{"formula": "Br6OsRb", "sg": "R-3m", "xc": "r2SCAN+rVV10", "energy separation to the next valence band of the same spin [eV]": 0.29}
{"formula": "AgEuFSe", "sg": "P4/nmm", "xc": "r2SCAN", "Ag-4d N(EF) per eV per Ag atom": 0.001, "Eu-5d N(EF) per eV per Eu atom": 0.004, "Eu-4f N(EF) per eV per Eu atom": 0.93, "Se-4p N(EF) per eV per Se atom": 0.008, "F-2p N(EF) per eV per F atom": 0.004}
{"formula": "Rb2ZrTiS5", "sg": "Cmc21", "xc": "r2SCAN+rVV10", "atomic volume [Å³/atom]": 28}
{"formula": "AcHg2F8", "sg": "I422", "xc": "r2SCAN", "N(EF) including spin-orbit coupling [per eV per atom]": 0.78}
{"formula": "CCsO", "sg": "I4/mmm", "xc": "r2SCAN", "remark": "elastically unstable", "ρ [g/cm^3]": 4.14}
{"formula": "AuCePb", "sg": "P63/mmc", "xc": "HSE06", "calculated E_gap [eV]": 0.0}
{"formula": "La6Co3Cu", "sg": "P21/m", "xc": "r2SCAN", "(ρλ)_max (worst transport axis) [×10⁻¹⁶ Ω m²]": 78.0}
{"formula": "Cl4KNa3", "sg": "Cmmm", "xc": "r2SCAN+rVV10", "Bader volume averaged over K sites [Å^3]": 19.2, "Bader volume averaged over Na sites [Å^3]": 9.5, "Bader volume averaged over Cl sites [Å^3]": 35.8}
{"formula": "As2C2Hf3Ta", "sg": "P3m1", "xc": "r2SCAN", "bulk modulus [GPa]": 194}
{"formula": "N4Pu3Y", "sg": "Cmmm", "xc": "r2SCAN", "magnetic moment at the Y site [μ_B]": 0.06}
{"formula": "CsHgPrSe3", "sg": "Cmcm", "xc": "r2SCAN+rVV10", "remark": "4f levels left out", "ΔE_hull [meV atom⁻¹]": 0.0, "ρ [g/cm^3]": 6.06, "ΔHf (incl. SOC) [eV/atom]": -1.458, "measured": "density 6.153 g/cm³ (orthorhombic, 153 K, calculated from X-ray cell)"}
{"formula": "Mn4Pr3Sn4", "sg": "Immm", "xc": "r2SCAN", "modulus of rigidity [GPa]": 45.5, "Young's modulus (Y) [GPa]": 112, "Poisson's ratio σ": 0.23, "ρ [g/cm^3]": 6.99, "bulk modulus B [GPa]": 68.6, "universal elastic anisotropy (AU)": 0.29}
{"formula": "C10H9Cl2HgN3", "sg": "P-1", "xc": "r2SCAN+rVV10", "energy spacing of the two uppermost valence bands [eV]": 0.24}
{"formula": "GaLaPt", "sg": "P-6m2", "xc": "r2SCAN", "reflectivity for light of wavelength 450 nm [%]": 46, "reflectivity for light of wavelength 550 nm [%]": 47, "reflectivity for light of wavelength 633 nm [%]": 61, "reflectivity for light of wavelength 650 nm [%]": 61}
{"formula": "AsO3Sr", "sg": "Cm", "xc": "r2SCAN shifted to the HSE06 gap", "n(589 nm) at 24° from c": 1.71, "n(589 nm) at 55° from the a axis": 1.81, "real part of the refractive index for E ∥ b at 589 nm": 1.86}
{"formula": "MgThZn", "sg": "P-62m", "xc": "r2SCAN", "reflectivity for light of wavelength 450 nm [%]": 66, "reflectivity for light of wavelength 550 nm [%]": 71, "reflectivity for light of wavelength 633 nm [%]": 73, "reflectivity for light of wavelength 650 nm [%]": 74}
{"formula": "C10H10BiN11", "sg": "Cmc21", "xc": "r2SCAN+rVV10", "electron effective mass along [001] [m₀]": 4.7, "electron m* (∥ b) [m₀]": 8.1, "conduction-band effective mass along a [m₀]": 48}
{"formula": "Cs8Sb2Se", "sg": "Immm", "xc": "r2SCAN+rVV10", "avg. Bader charge (Cs) [e]": 0.66, "avg. Bader charge (Sb) [e]": -1.88, "avg. Bader charge (Se) [e]": -1.49}
{"formula": "BCs2GaSe4", "sg": "C2", "xc": "r2SCAN+rVV10", "ΔE_hull [meV atom⁻¹]": 51, "crystal binding energy relative to isolated atoms [eV/atom]": 3.66, "ρ [g/cm^3]": 4.40}
{"formula": "Ag2Cs3HO14P4", "sg": "P-1", "xc": "r2SCAN", "a-axis hole effective mass [m₀]": 1.0}
{"formula": "Ir3La2P4Zn", "sg": "P-4m2", "case": "iridium-193 Mössbauer spectra", "xc": "r2SCAN", "site-averaged isomer shift δIS (rel. to Ir metal) [mm/s]": 0.05}
{"formula": "Na6HgF12", "sg": "R-3", "xc": "r2SCAN", "(ρλ)_max (worst transport axis) [×10⁻¹⁶ Ω m²]": 125, "charge-current spin polarization Pj [%]": -100}
{"formula": "ScZr2Ru", "sg": "P4mm", "xc": "r2SCAN", "avg. Bader charge (Sc) [e]": 1.37, "avg. Bader charge (Zr) [e]": 0.33, "avg. Bader charge (Ru) [e]": -2.02}
{"formula": "MgSn8Sr2", "sg": "P4/mmm", "xc": "r2SCAN", "reflectivity for light of wavelength 450 nm [%]": 76, "reflectivity for light of wavelength 550 nm [%]": 80, "reflectivity for light of wavelength 633 nm [%]": 81, "reflectivity for light of wavelength 650 nm [%]": 81}
{"formula": "C8H13CdCl2N5O4", "sg": "P-1", "xc": "r2SCAN+rVV10", "atomic volume [Å³/atom]": 10}
{"formula": "Ga2Mg6Sr", "sg": "P4/mmm", "xc": "r2SCAN", "remark": "metallic, and in good metals electrons carry most of the heat", "bulk-to-shear modulus ratio": 1.61, "speed of sound (longitudinal) [km/s]": 5.12, "transverse elastic wave velocity vt [km/s]": 2.99, "mean sound velocity vm [km/s]": 3.31, "Debye temperature [K]": 344, "minimum lattice thermal conductivity [W m-1 K-1]": 0.75}
{"formula": "Pd3Te", "sg": "I-4", "xc": "r2SCAN", "ΔHf [eV/atom]": -0.2}
{"formula": "VMnIrGa", "sg": "I-4m2", "xc": "r2SCAN", "mean imaginary dielectric constant ε₂ due to interband transitions at wavelengths of 800 to 2500 nm": 39}
{"formula": "AcLi2N4Re", "sg": "Pmn21", "xc": "r2SCAN", "Bader volume averaged over Li sites [Å^3]": 3.2, "Bader volume averaged over Ac sites [Å^3]": 22.9, "Bader volume averaged over Re sites [Å^3]": 12.7, "Bader volume averaged over N sites [Å^3]": 16.9}
{"formula": "O2SbSr2Te2", "sg": "C2/m", "xc": "r2SCAN+rVV10", "electric field gradient Vzz at Te [×10²¹ V/m²]": -36.7, "EFG asymmetry parameter η at the Te site": 0.45}
{"formula": "C2Hf4SbSn", "sg": "P-6m2", "xc": "r2SCAN", "C11 [GPa]": 216, "C12 [GPa]": 113, "C13 [GPa]": 106, "C33 [GPa]": 263, "C44 [GPa]": 106}
{"formula": "Br5CaMnNa", "sg": "C2/c", "xc": "r2SCAN+U+rVV10", "energy separation to the next valence band of the same spin [eV]": 0.00}